Computed values

At the r2SCAN+D4 level, a neutral arsenic vacancy (site 4 of 4) in Ga$_2$AlBAs$_4$ (space group Cm) (48-atom cell, from the pure elements) shows a formation energy E$_f$ of 3.91 eV.

At the r2SCAN level, ZrPd$_6$In (space group P4/mmm) shows a density of states within about 0.4 eV of the Fermi energy of 0.352 states/eV per atom.

At the optB88-vdW level, Ta3Si (space group I-4) shows a calculated E$_g$ of 0.00 eV. In experiments on Ta3Si (A15, Pm-3n), the band gap is 0 eV (a metal, no gap).

According to PBEsol, Fe$_3$Co$_5$ (space group I4/mmm) has a magnetic moment per atom of 1.92 μ_B/atom.